crystal	system	theory	remark	gas-phase electronic contribution to the activation free energy at 25 °C [kJ/mol]	implicit solvation term in ΔG‡ (25 °C) [kJ/mol]	contribution of the zero-point energy change to the free energy of activation at 25 °C [kJ/mol]	thermal enthalpy contribution to ΔG‡ at 25 °C [kJ/mol]	−TΔ‡S (25 °C) [kJ/mol]
reaction in water in which HO₂⁻ oxidizes the Si-H bond of SiH(GeH₃)F-H (a molecular model of SiGe)	3 further explicit waters, etchant at 1 mol/L, multistep oxidation	ωB97M-V/SMD//B3LYP-D4	this method missed its lab check; probably too high, as this functional overestimates saddles with a long O-O bond	69.8	10.2	-7.6	-1.1	3.6
Si-Ge bond breaking by F⁻(aq) in SiGe modeled as a Si(GeH₃)₂F-GeH₃ cluster	3 further explicit waters, etchant at 1 mol/L, associative path	ωB97M-V/SMD//B3LYP-D4	this method missed its lab check; ωB97M-V's barriers for Ge and SiGe are far above those from measured etch rates	-83.3	78.4	-4.7	-2.8	64.0
the aqueous oxidation of the Si-Ge bond of Si(GeH3)(OH)2-GeH3 (a cluster model of SiGe) by HO2⁻	3 further explicit waters, etchant at 1 mol/L, multistep oxidation	ωB97M-V/SMD//B3LYP-D4	this method missed its lab check; ωB97M-V's barriers for Ge and SiGe are far above those from measured etch rates	41.9	-14.1	0.4	-2.6	8.5
the aqueous cleavage of the Si-O bond of SiH3-OSiH3 (a cluster model of hydrogen silsesquioxane) by HF	3 further explicit waters, etchant at 1 mol/L, associative path	ωB97M-V/SMD//B3LYP-D4	this method missed its lab check	38.6	-44.6	10.2	-0.8	49.0
Hf-O bond breaking by F⁻(aq) in HfO₂ modeled as a Hf(OH)₃-OHf(OH)₃ cluster	no further explicit waters, etchant at 1 mol/L, a path on which the metal first binds the new group	ωB97M-V/SMD//B3LYP-D4	this method missed its lab check; the metal has fewer neighbors than in many solids, so may react far more easily than its film; the metal may hold too few waters; with so few waters the separated reactants lie too high, so the etchant seems too reactive; ωB97M-V's barriers on metals are below measured ones; forms with a further bridge, which can be much lower, were left out	123.3	-4.8	-6.8	-3.3	5.2
the aqueous cleavage of the Ge-H bond of GeH(GeH3)2-H (a cluster model of germanium) by HCl	3 further explicit waters, etchant at 1 mol/L, its parts already together, direct path with no adduct	ωB97M-V/SMD//B3LYP-D4	this method missed its lab check; ωB97M-V's barriers for Ge and SiGe are far above those from measured etch rates	40.1	32.3	-4.4	4.8	43.2
oxidation of the Si-Si bond in the silicon cluster model Si(SiH₃)(OH)₂-SiH₃ by aqueous H₂O₂/HCl	3 further explicit waters, etchant at 1 mol/L, its parts already together, multistep oxidation	ωB97M-V/SMD//B3LYP-D4	this method missed its lab check	41.8	-6.8	0.0	-0.8	54.9
aqueous cleavage of the Si-Si bond of SiH2(OH)-SiH2PH2 (a cluster model of phosphorus-doped silicon) by F⁻	3 further explicit waters, etchant at 1 mol/L, associative path	ωB97M-V/SMD//B3LYP-D4	this method missed its lab check	-113.5	93.7	10.7	-3.5	62.1
reaction In(OH)₂(H₂O)-AsH₂ + CH3COOH (aq, In-As cleavage, InAs cluster model)	3 further explicit waters, etchant at 1 mol/L, a path on which the metal first binds the new group	ωB97M-V/SMD//B3LYP-D4	this method missed its lab check; the metal has fewer neighbors than in many solids, so may react far more easily than its film; the metal may hold too few waters; ωB97M-V's barriers on metals are below measured ones	136.7	-17.3	-18.1	-0.3	-1.8
the aqueous cleavage of the Si-N bond of Si(NHSiH3)(NH2)2-NHSiH3 (a cluster model of silicon nitride) by HF with H3O⁺	3 further explicit waters, etchant at 1 mol/L, its parts already together, associative path	ωB97M-V/SMD//B3LYP-D4	this method missed its lab check; probably overstates the barrier, as another protonated group would leave first; ωB97M-V's Si-N barriers are far below those from measured etch rates	35.1	15.0	-4.9	-7.5	16.7
aqueous-phase V–O bond scission by HF + H₃O⁺ in the V₂O₅ model cluster VO(OH)₂-OVO(OH)₂	3 further explicit waters, etchant at 1 mol/L, its parts already together, a path on which the metal first binds the new group	ωB97M-V/SMD//B3LYP-D4	this method missed its lab check; the metal has fewer neighbors than in many solids, so may react far more easily than its film; the metal may hold too few waters; ωB97M-V's barriers on metals are below measured ones; forms with a further bridge, which can be much lower, were left out	-66.8	33.9	18.0	-1.4	61.1
Ge-Ge bond-breaking attack of OH⁻(aq) on the GeH(GeH₃)F-GeH₃ cluster model of germanium	3 further explicit waters, etchant at 1 mol/L, associative path	ωB97M-V/SMD//B3LYP-D4	this method missed its lab check; ωB97M-V's barriers for Ge and SiGe are far above those from measured etch rates	87.6	16.3	-17.0	-1.2	0.4
aqueous cleavage of the Si-O bond of Si(OSi(OH)3)(OH)2-OSi(OH)3 (a cluster model of SiO2) by acid hydrolysis with H3O⁺	3 further explicit waters, etchant at 1 mol/L, associative path	ωB97M-V/SMD//B3LYP-D4	this method missed its lab check; probably too high, as the hydronium must stay beside the bond	-50.3	67.4	4.3	-5.3	66.8
aqueous cleavage of the Sn-O bond of Sn(OH)3-OIn(OH)2(H2O) (a cluster model of an oxide of In, Ga, Zn or Sn, such as IGZO or ITO) by HF2⁻	3 further explicit waters, etchant at 1 mol/L, a path on which the metal first binds the new group	ωB97M-V/SMD//B3LYP-D4	this method missed its lab check; the metal has fewer neighbors than in many solids, so may react far more easily than its film; the metal may hold too few waters; ωB97M-V's barriers on metals are below measured ones; forms with a further bridge, which can be much lower, were left out	27.6	25.1	0.3	-0.9	2.1
aqueous cleavage of the Si-N bond of SiF2-NH in the ring SiF2NH(SiH2NH)2 (a cluster model of silicon nitride) by water	3 further explicit waters, in pure water, associative path	ωB97M-V/SMD//B3LYP-D4	this method missed its lab check; ωB97M-V's Si-N barriers are far below those from measured etch rates	9.9	-8.1	3.0	-4.4	56.3
the aqueous cleavage of the Al-O bond of Al(OH)F(H2O)-OAl(OH)2(H2O) (a cluster model of Al2O3) by HF2⁻	3 further explicit waters, etchant at 1 mol/L, a path on which the metal first binds the new group	ωB97M-V/SMD//B3LYP-D4	this method missed its lab check; the metal has fewer neighbors than in many solids, so may react far more easily than its film; the metal may hold too few waters; ωB97M-V's barriers on metals are below measured ones; forms with a further bridge, which can be much lower, were left out	9.2	26.2	1.4	-3.8	7.6